First-principles data

At the r2SCAN+U and HSE06 level, VYF<sub>5</sub> (#15) shows a static dielectric constant of 6.

At the r²SCAN level, Zn<sub>2</sub>RhY<sub>3</sub> (#65) shows a resistivity rise at 300 K of 0.35 % per K, a resistivity at 77 K of 7.9 μΩ cm, a resistivity of 8nm wire along best of three axes at 300 K of 58 μΩ cm, a current weighted mean free path at 300 K of 4.9 nm, a Drude lifetime at 300 K of 10 fs and an electronic thermal conductivity by Wiedemann Franz at 300 K of 18 W/(m K).

According to r²SCAN, Fe<sub>4</sub>TiSi<sub>3</sub> (#123) (T/K = 300) has a lattice thermal conductivity (a) of 44 W/(m K), a lattice thermal conductivity (b) of 44 W/(m K) and a lattice thermal conductivity (c) of 40 W/(m K).

At the r2SCAN with spin–orbit coupling level, n-type conduction in caesium silver bismuth chloride double perovskite shows a highest power factor over relaxation time (300 K) of 14 ×10¹⁰ W/(m K² s), a highest power factor over relaxation time (600 K) of 25 ×10¹⁰ W/(m K² s) and a highest power factor over relaxation time (900 K) of 27 ×10¹⁰ W/(m K² s).

According to r2SCAN with spin–orbit coupling, electrons in Ag2GeS3 (Imm2) (remark: The undoped crystal's own electrons and holes change the coefficient by 10 μV/K or more up to 10¹⁸ per cm³ at 300 K, up to 10¹⁹ at 600 K and up to 10¹⁹ at 900 K, and the second set's often at heavier doping and lower temperature too. Those values hang on the gap, and on giving electrons and holes the same relaxation time. r2SCAN usually makes a gap too narrow. HSE06 gives these bands a gap of 0.80 eV) has a Seebeck coefficient at 300 K (doping 1e+18 per cm³) of -224 μV/K, a Seebeck coefficient at 300 K (doping 1e+19 per cm³) of -100 μV/K and a Seebeck coefficient at 300 K (doping 1e+20 per cm³) of -55 μV/K.

At the r2SCAN with spin–orbit coupling level, ordered InAs<sub>0.5</sub>P<sub>0.5</sub> (#122) (remark: The undoped crystal's own electrons and holes change the coefficient by 10 μV/K or more up to 10¹⁸ per cm³ at 600 K and up to 10¹⁹ at 900 K, and the second set's often at heavier doping and lower temperature too. Those values hang on the gap, and on giving electrons and holes the same relaxation time. r2SCAN usually makes a gap too narrow. HSE06 gives these bands a gap of 0.88 eV) shows a undoped Seebeck coefficient (a, 300 K) of -745 μV/K, a undoped Seebeck coefficient (a, 600 K) of -354 μV/K, a undoped Seebeck coefficient (a, 900 K) of -221 μV/K, a undoped Seebeck coefficient (c, 300 K) of -744 μV/K, a undoped Seebeck coefficient (c, 600 K) of -353 μV/K and a undoped Seebeck coefficient (c, 900 K) of -220 μV/K.

According to r2SCAN+rVV10, indium(II) sulfide (#194) (T/K = 600) has a lattice thermal conductivity (a) of 6.5 W/(m K), a lattice thermal conductivity (b) of 6.5 W/(m K) and a lattice thermal conductivity (c) of 1.0 W/(m K).

At the r²SCAN level, LaPtAuGa2 (P4/nmm) shows a superconducting gap of 0.32 meV, a gap spread of 22 %, a London penetration depth of 56 nm, a coherence length of 220 nm, a Sommerfeld coefficient with phonon enhancement of 10 mJ/(K² mol of formula units) and a states of both spins at Fermi level of 0.51 per eV per atom.

At the r2SCAN and HSE06 level, GaNiLa<sub>3</sub>S<sub>7</sub> (#173) shows a highest polar longitudinal frequency of 391 cm-1.

According to r2SCAN+rVV10, Ga5As3Se3 (Pmm2) (at 300 K) has a frequency below which heat is carried in 100 nm grains (50%) of 65 cm-1 and a frequency below which heat is carried in 100 nm grains (90%) of 139 cm-1.

According to r²SCAN, 27R-carborundum has an elastic constant (C11) of 526 GPa, an elastic constant (C12) of 110 GPa, an elastic constant (C13) of 51.4 GPa, an elastic constant (C33) of 576 GPa, an elastic constant (C44) of 173 GPa and an elastic constant (C14) of 6.0 GPa.

According to r2SCAN with spin–orbit coupling, n-type conduction in Ta<sub>3</sub>Bi<sub>7</sub>O<sub>18</sub> (#1) has a Seebeck coefficient at 900 K (doping 1e+18 per cm³) of -671 μV/K, a Seebeck coefficient at 900 K (doping 1e+19 per cm³) of -473 μV/K, a Seebeck coefficient at 900 K (doping 1e+20 per cm³) of -276 μV/K and a Seebeck coefficient at 900 K (doping 1e+21 per cm³) of -91 μV/K.